{"compound": "orthorhombic CoPtCu", "space_group": "#44", "method": "HSE06", "calculated band gap [eV]": 0.00}
{"compound": "chalcopyrite CuBSe2", "space_group": "#122", "system": "biaxially strained by -4.5% in the (100) plane, cell otherwise fixed", "method": "HSE06", "calculated band gap [eV]": 2.00}
{"compound": "hexagonal TaSi", "space_group": "#187", "method": "vdW-DF3-opt2", "calculated band gap [eV]": 0.00}
{"compound": "beta-molybdenum monoboride", "system": "+1% isotropic strain within the (010) plane", "method": "HSE06", "calculated band gap [eV]": 0.00, "expt.": "unstrained MoB (β, Cmcm): band gap 0 eV (metallic, no gap)"}
{"compound": "tetragonal KRbH2F4", "space_group": "#97", "system": "at 4 GPa", "method": "OFR2", "calculated band gap [eV]": 7.45}
{"compound": "trigonal BaSi2", "space_group": "P-3m1", "system": "+1.2% uniaxial strain along [0001]", "method": "HSE06", "calculated band gap [eV]": 0.00, "expt.": "unstrained BaSi2 (phase not stated): band gap 1.3 eV (approximate value)"}
{"compound": "KNaBa2Br6", "space_group": "R3", "system": "-0.75% biaxial strain in the (0001) plane", "method": "HSE06", "calculated band gap [eV]": 5.75}
{"compound": "hexagonal BaCdOSe", "space_group": "#186", "system": "+0.75% isotropic strain within the (0001) plane", "method": "DD-PBE0", "calculated band gap [eV]": 2.89}
{"compound": "CsAlTe2", "space_group": "C2/c", "method": "HSE06", "calculated band gap [eV]": 2.79}
{"compound": "rhombohedral Ga2Al3P3As2", "space_group": "#160", "system": "biaxially strained by +1% in the (0001) plane, cell otherwise fixed", "method": "HSEsol", "calculated band gap [eV]": 1.88}
{"compound": "LiTlSSe", "space_group": "Cc", "method": "r2SCANh", "calculated band gap [eV]": 1.85}
{"compound": "monoclinic Ba2CaPbTe4", "space_group": "#10", "method": "MVS", "calculated band gap [eV]": 2.32}